{"formula": "α-alumina", "sg": "R-3c", "case": "aluminum-site carbon neighboring an oxygen monovacancy", "xc": "r2SCAN meta-GGA", "remark": "C_Al–v_O(-1) can rearrange into a lower defect; C_Al–v_O can rearrange into a lower defect", "transition level above valence band (+1/-1) [eV]": 3.66}
{"formula": "YWN3", "sg": "P21/m", "case": "interstitial Y, in equilibrium with the phases into which the crystal would decompose", "xc": "r2SCAN with HSE06 band edges", "formation energy with Fermi level in mid gap [eV]": 1.35}
{"formula": "trigonal LaTiSbO6 (11-20) surface", "sg": "P312", "case": "terminated by 2 O, with O beneath, from the bulk band edges", "xc": "r2SCAN meta-GGA", "electron affinity [eV]": 4.06}
{"formula": "monoclinic Ca2ZnAsN (001) surface", "sg": "P21/m", "case": "Ca-terminated, with As beneath, from the bulk band edges", "xc": "r2SCAN meta-GGA", "ionization potential [eV]": 2.43}
{"formula": "tetragonal Zn2SnSiP4", "sg": "I-4", "case": "zinc-on-tin antisite defect", "xc": "r2SCAN with HSE06 band edges", "remark": "further charges may be stable", "unpaired electrons (charge 0)": 0.00, "unpaired electrons (charge -1)": 1, "unpaired electrons (charge -2)": 0.00}
{"formula": "orthorhombic KSrPO4 (potassium strontium phosphate)", "sg": "Pnma", "case": "(210) slab, O-terminated, with O beneath, from the bulk band edges", "xc": "r2SCAN meta-GGA", "ionization potential [eV]": 6.39}
{"formula": "AgCuGa2Se4", "sg": "I-4", "case": "Ag on Cu's site, in the growth that favours it most", "xc": "r2SCAN with HSE06 band edges", "formation energy with Fermi level in mid gap [eV]": 0.02}
{"formula": "monoclinic Mg2ZnTe3", "sg": "Cc", "case": "magnesium self-interstitial", "xc": "HSE06 hybrid DFT", "remark": "further charges may be stable", "transition level above valence band (+2/+1) [eV]": 2.32, "transition level below conduction band (+2/+1) [eV]": 0.61, "transition level above valence band (+1/0) [eV]": 2.52, "transition level below conduction band (+1/0) [eV]": 0.41}
{"formula": "V3AsTe3", "sg": "P63/m", "case": "(11-20) surface, ending in half a plane of As over V, from the bulk band edges", "xc": "r2SCAN meta-GGA", "ionization potential [eV]": 4.97}
{"formula": "cassiterite (tin dioxide)", "case": "oxygen-site carbon", "xc": "HSE06 hybrid DFT", "remark": "C_O(+6) may not be converged; the host may rearrange around C_O(+6)", "metastable transition level above valence band (+6/+5) [eV]": 1.32, "metastable transition level below conduction band (+6/+5) [eV]": 1.53}
{"formula": "Ba2InTaO6", "sg": "Fm-3m", "case": "N on O's site", "xc": "HSE06 hybrid DFT", "transition level above valence band (+3/+2) [eV]": 0.54, "transition level below conduction band (+3/+2) [eV]": 5.34, "transition level above valence band (+2/0) [eV]": 1.52, "transition level below conduction band (+2/0) [eV]": 4.36, "transition level above valence band (0/-1) [eV]": 1.89, "transition level below conduction band (0/-1) [eV]": 3.99}
{"formula": "Sr2V2O7", "sg": "C2/m", "case": "(010) surface, ending in Sr over 2 O", "xc": "r2SCAN meta-GGA", "calculated gap at face [eV]": 3.70}
{"formula": "dehydroxylated pyrophyllite (Al2Si4O11)", "case": "(001) slab, terminated by 2 O, with O beneath", "xc": "r2SCAN+rVV10", "surface energy [J/m2]": 0.12}
{"formula": "monoclinic C10H14N2O8P2Zn2 (20-1) surface", "sg": "P21/c", "case": "terminated by H (out of C2H), with O (out of CH2O2), H (out of HNO), P (out of CP), HO (out of ZnCH3O), ZnCH2 (out of ZnCH3O), C (out of CP), NO (out of HNO), CH2O (out of CH2O2), C2H, 2 C (out of C2H) and CH2O2 beneath, from the bulk band edges", "xc": "HSE06 hybrid DFT", "electron affinity [eV]": 3.49}
{"formula": "OsAl", "sg": "Pm-3m", "case": "(100) surface, ending in Os over Al and, on the other side, ending in Al over Os", "xc": "r2SCAN meta-GGA", "mean surface energy [J/m²]": 2.92, "mean tensile surface stress averaged over directions [N/m]": -0.3}
{"formula": "monoclinic Y(CN2)F", "sg": "P21/m", "case": "nitrogen-site sulfur, 2e Wyckoff site, (x, y, z) = (0.56, 0.25, 0.78)", "xc": "HSE06 hybrid DFT", "transition level above valence band (+1/0) [eV]": 2.89, "transition level below conduction band (+1/0) [eV]": 1.67, "transition level above valence band (0/-1) [eV]": 2.99, "transition level below conduction band (0/-1) [eV]": 1.57}
{"formula": "MgZn7O8", "sg": "P3m1", "case": "(11-20) surface, ending in Zn4O4 over MgZn3O4, from the bulk band edges", "xc": "HSE06 hybrid DFT", "ionization potential [eV]": 7.13}
{"formula": "hexagonal Bi3(TeO6)(BO3)", "sg": "P63", "case": "oxygen monovacancy, Wyckoff position 6c at (0.21, 0.75, 0.34), growth conditions giving the defect its lowest formation energy", "xc": "r2SCAN with HSE06 band edges", "remark": "further charges may be stable", "formation energy with Fermi level in mid gap [eV]": 0.96}
{"formula": "Sc5NiPd4", "sg": "P4/mmm", "case": "(110) surface, ending in Sc5NiPd4 over Sc5NiPd4", "xc": "r2SCAN meta-GGA", "work function [eV]": 3.58}
{"formula": "SnxSi1−xSe2 (x = 0.939)", "sg": "P-3m1", "case": "random solid solution", "xc": "HSE06 hybrid DFT", "calculated band gap with spin-orbit coupling [eV]": 1.17, "least direct gap at the points calculated [eV]": 2.04, "calculated gap bowing [eV]": 0.58, "bowing with spin-orbit coupling [eV]": 0.36}
{"formula": "ferroelectric orthorhombic hafnium oxide", "case": "hafnium-site strontium", "xc": "HSE06 hybrid DFT", "net spin moment (charge 0) [μB]": 0, "net spin moment (charge -2) [μB]": 0}
{"formula": "monoclinic Ag2SiSe3", "sg": "P21/c", "case": "silver-site promethium, 4e Wyckoff site, (x, y, z) = (0.27, 0.54, 0.76)", "xc": "r2SCAN with HSE06 band edges", "remark": "further charges may be stable", "emission width at 300 K (hole capture at charge 0) [eV]": 0.41}
{"formula": "hexagonal LaGa2 (10-11) surface", "sg": "P6/mmm", "case": "Ga-terminated, with La beneath", "xc": "r2SCAN meta-GGA", "work function [eV]": 3.63}
{"formula": "alpha-magnesium silver antimonide", "case": "silver-site strontium, at (0.28, 0.28, 0.25), Wyckoff 8e, for the growth condition that minimizes the defect's E_f", "xc": "r2SCAN with HSE06 band edges", "remark": "further charges may be stable", "formation energy with Fermi level at valence band top (charge +1) [eV]": 2.21, "formation energy with Fermi level at valence band top (charge 0) [eV]": 2.50}